DFT results

Br3Ce (P63/m) by r²SCAN+U (remark: the magnetic order is undecided) -> magnetic moment 0.25 μB per atom
H6IrY (R-3m) by derived from r²SCAN and from the RPA on formation and cohesion (on PBE's orbitals) -> correction by the RPA to the formation energy 0.10 eV per atom
AgBrCl4CsLa (Ima2) by r²SCAN+rVV10 -> volume 28.6 Å³ per atom
rhombohedral BS by r²SCAN+rVV10 -> volume 13.7 Å³ per atom
AlO3Sc perovskite (Pnma) by r2SCAN meta-GGA -> electronic permittivity by r2SCAN 4.11
layered trirutile LiMoNbO6 by DFT (PBE) -> computed least direct gap 2.09 eV
MnO2Rb (P21/m) by r²SCAN+U+rVV10 -> density 4.66 g/cm³
Cu2FeO4V (P21/m), transition: Néel by r²SCAN+U fit to orders -> mean-field Néel temperature by the fit to orders 147 K, Curie-Weiss temperature by the fit to orders -74 K, magnon bandwidth by the fit to orders 44 meV, magnon speed by the fit to orders 4.1 km/s
NaCl-type HoO by r2SCAN meta-GGA -> density 11.16 g/cm³, energy above competing phases 262 meV/atom, states at Fermi level 0.37 per eV per atom
ordered Cs0.75Li0.25Au (Pmmn) by r2SCAN meta-GGA -> formation energy -0.30 eV per atom
Ag2Se3Tl4 (C2/m) by r2SCAN meta-GGA -> density 8.44 g/cm³, energy above competing phases 17 meV/atom, cohesive energy 2.75 eV/atom
B3LuO6 (P63/mmc) by DFT (PBE) -> volume 15.4 Å³ per atom
BiGaO3 (R-3) by r2SCAN meta-GGA -> formation energy -1.64 eV per atom
SbTeBr (P3m1) by HSE06 hybrid DFT -> computed least direct gap 1.15 eV
InPS4 (I-4) by r²SCAN0 -> formation energy -0.54 eV per atom
B3GeNa2 (R-3m) by HSE06 hybrid DFT -> computed least direct gap 1.93 eV
K2PdTe (P63/mmc) by DFT (PBE) -> formation energy -0.56 eV per atom
Na4WO5 (P-1) by DFT (PBE) -> computed least direct gap 3.48 eV
LiGa (P63/mmc) by r2SCAN meta-GGA -> bulk modulus 42 GPa
EuIr2Si2 (I4/mmm) by r2SCAN meta-GGA -> density 11.52 g/cm³, energy above competing phases -133 meV/atom, cohesive energy 6.21 eV/atom, states at Fermi level 0.51 per eV per atom
Sc6TeO12 (R-3) by r2SCAN meta-GGA -> density 4.53 g/cm³, energy above competing phases -23 meV/atom, cohesive energy 6.52 eV/atom
Eu2GaIr (Amm2) by r2SCAN meta-GGA -> bulk modulus 49 GPa
N6Sr (Fddd) by r2SCAN meta-GGA -> formation energy -0.24 eV per atom; vs experiment: formation enthalpy = 7.2 kJ/mol (298 K)
TlBiO2 (P2/c) by r²SCAN+rVV10 -> bulk modulus 29 GPa
KNbO3 (Amm2), (100) surface by DD-RSH-CAM, with the vacuum from r²SCAN -> ionisation energy by DD-RSH-CAM 6.34 eV, electron affinity by DD-RSH-CAM 1.96 eV
La2Li3N3 (R-3m) by r2SCAN meta-GGA -> magnetic moment 0.00 μB per atom
H2K2P (Cm) by r2SCAN meta-GGA -> density 1.48 g/cm³, cohesive energy 2.27 eV/atom
BiCoF6 (P-1) by r²SCAN+U -> formation energy -2.33 eV per atom
B2CoNa3O6 (P-1) by r2SCAN meta-GGA -> magnetic moment 0.00 μB per atom
CuInSiTe4 (I-4) by r²SCAN+rVV10 -> magnetic moment 0.00 μB per atom
InLi2Mg (Fm-3m) by r2SCAN meta-GGA -> shear modulus 24 GPa, Young's modulus 59 GPa
ice XI (H2O) by DFT (PBE) -> magnetic moment 0.00 μB per atom